fluorinated monoclinic HfO2(-111), with 18.3 F per nm², O atom (bonded to C; one of 5 alike) of intact adsorbed W(CO)6, coverage 0.76 per nm²; PBEsol ΔSCF on r2SCAN+rVV10 geometries (remark: its lab check passed, but had no case like this; the surface is metastable, as it has a lower form; a bond of the surface opens); O 1s core-level binding energy (CLBE, from the surface's pre-adsorption vacuum level, aligned to one measured peak): 539.58 eV; ΔE<sub>B</sub>(O 1s) relative to the substrate line: 1.75 eV